DFT results

Crystal & Space group & System & Method & Surface energy [J m⁻²] \\
\hline
KCuSe & P63/mmc & (11-23) surface & r²SCAN & 0.39 \\
zinc gallium sulfide(112) & P$\bar{4}$2m & - & r2SCAN+rVV10 & 0.77 \\
ThPdSi(10$\bar{1}$3) & P6$_3$mc & - & GGA-PBEsol & 1.63 \\
PdCd$_4$(110) & Im$\bar{3}$m & - & r²SCAN & 0.78 \\
Nb$_{10}$Ge$_7$(10$\bar{1}$2) & P$\bar{3}$1m & - & r²SCAN & 1.99 \\
Zr$_4$MnCu(211) & I422 & - & r²SCAN & 1.65 \\
Nd$_2$Ni$_2$In(301) & P4/mbm & spin-restricted & r²SCAN & 1.14 \\
ordered Zr$_{0.75}$Ti$_{0.25}$SnO$_3$(010) & Pm & - & r²SCAN & 1.08 \\